When HfZrTa₂S₈ in P2/m (-1% [010] uniaxial strain) is calculated with PBE+D3(BJ), the density of states within about 0.4 eV of the Fermi level is 0.339 states/eV per atom, the energy relative to the unstrained cell is 0.986 meV/atom and the uniaxial stress, positive in tension is -1.609 GPa.
We ran DFT (PBEsol) on Na₄Au₃ in Cmmm (+1% (001) biaxial strain) and found that its density of states within about 0.2 eV of the Fermi level is 0.265 states/eV per atom, its energy relative to the unstrained cell is 1.055 meV/atom and its mean in-plane stress, positive in tension is 0.870 GPa.
We ran rev-vdW-DF2 on an ultrathin sheet of tin(IV) sulfide (SnS₂) (in the unit cell of WS₂) and found that its density of states within about 0.2 eV of the Fermi level is 0.622 states/eV per atom.
When Rb2AgYCl6 in Fm-3m is calculated with PBE0@PBE, the calculated band gap is 6.02 eV.